formula, symmetry, system, functional, remark, result, experiment
Sn6GaBi, P4/mmm, -, PBEsol, -, density of states within about 0.4 eV of the Fermi energy 0.561 states/eV per atom, -
Mg2ZnSi, Amm2, "(010) surface, 5.8 Å film", r²SCAN, -, calculated electronic band gap 0.00 eV, -
TaW3 (010) surface, Immm, 6.7 Å thick, r2SCAN+rVV10, -, work function 4.97 eV, -
trigonal BaSi2, P-3m1, -, r²SCAN, -, a-axis length 4.057 Å; cell parameter along the c axis 5.369 Å, "a = 4.047, c = 5.33 Å (high-pressure form, EuGe2 type, X-ray diffraction)"
HfCoSi (100) surface, I4/mmm, 3.7 Å thick, HSE06, -, work function 4.42 eV, -
Pb2SiGe7, Imm2, -, PET-OMAD-S (machine-learned potential), -, formation energy 0.15 eV per atom, -
MnSbTe, -, atomically thin sheet, PBEsol, doubtful, work function 4.41 eV, -
SrAg2Te2, I4/mmm, "neutral Ag-on-Sr antisite, 25-atom cell, from the pure elements", optB88-vdW, doubtful: it includes the strain energy of another functional's geometry, E_f 4.21 eV, -